* eulytine (Bi4Si3O12): r²SCAN+rVV10 elongation of the equilibrium shape 1, flatness of the equilibrium shape 1, mean surface energy of the equilibrium shape 1.05 J/m², formation energy of a 5 nm particle -2.111 eV per atom, sphericity of the equilibrium shape 0.948
* Cd2SiCAs4 (I-4, tetragonal): r²SCAN+rVV10 elongation of the equilibrium shape 1, flatness of the equilibrium shape 1.069, share of the equilibrium shape on its main form of face 39 %, mean surface energy of the equilibrium shape 0.73 J/m², formation energy of a 5 nm particle 0.307 eV per atom, sphericity of the equilibrium shape 0.94
* AlSe (R3m, rhombohedral): r²SCAN+rVV10 elongation of the equilibrium shape 1, share of the equilibrium shape on its main form of face 76 %
* Cu3AlSe4 (I-42m, tetragonal): r²SCAN+rVV10 (remark: with most of the surface rearranged) elongation of the equilibrium shape 1.044, flatness of the equilibrium shape 1, share of the equilibrium shape on its main form of face 36 %, mean surface energy of the equilibrium shape 0.64 J/m², formation energy of a 5 nm particle -0.357 eV per atom, sphericity of the equilibrium shape 0.95
* Y4AsS3 (I4/mmm): r2SCAN elongation of the equilibrium shape 1, flatness of the equilibrium shape 1.02, mean surface energy of the equilibrium shape 0.694 J/m², formation energy of a 5 nm particle -2.030 eV per atom, sphericity of the equilibrium shape 0.81
* Ba2Ni2Ga (R-3m, rhombohedral): r²SCAN+rVV10 elongation of the equilibrium shape 1, flatness of the equilibrium shape 1.91, share of the equilibrium shape on its main form of face 41 %, mean surface energy of the equilibrium shape 0.55 J/m², formation energy of a 5 nm particle -0.111 eV per atom, sphericity of the equilibrium shape 0.86
* Zr3Co4Ge4 (Immm): r2SCAN elongation of the equilibrium shape 1, flatness of the equilibrium shape 1.19, share of the equilibrium shape on its main form of face 48 %, mean surface energy of the equilibrium shape 1.752 J/m², formation energy of a 5 nm particle -0.380 eV per atom, sphericity of the equilibrium shape 0.94
* Ni3(O2)4 (R-3, rhombohedral): r2SCAN elongation of the equilibrium shape 1, flatness of the equilibrium shape 1.16, mean surface energy of the equilibrium shape 0.834 J/m², formation energy of a 5 nm particle -0.487 eV per atom
* ScTiO (P4/nmm, tetragonal): r2SCAN elongation of the equilibrium shape 1, flatness of the equilibrium shape 1.17, share of the equilibrium shape on its main form of face 46 %, mean surface energy of the equilibrium shape 1.378 J/m², formation energy of a 5 nm particle -1.956 eV per atom
* LaY3O6 (Ia-3): r²SCAN+rVV10 elongation of the equilibrium shape 1, flatness of the equilibrium shape 1, mean surface energy of the equilibrium shape 1.09 J/m², formation energy of a 5 nm particle -3.695 eV per atom, sphericity of the equilibrium shape 0.85
* Ti6Co5Cu (Immm, orthorhombic): r2SCAN elongation of the equilibrium shape 1, flatness of the equilibrium shape 1.01, mean surface energy of the equilibrium shape 2.20 J/m², formation energy of a 5 nm particle -0.096 eV per atom, sphericity of the equilibrium shape 0.92
* Ta3GeN (Cmcm, orthorhombic): r2SCAN elongation of the equilibrium shape 1.53, flatness of the equilibrium shape 1.04, share of the equilibrium shape on its main form of face 67 %, mean surface energy of the equilibrium shape 1.597 J/m², formation energy of a 5 nm particle -0.504 eV per atom, sphericity of the equilibrium shape 0.86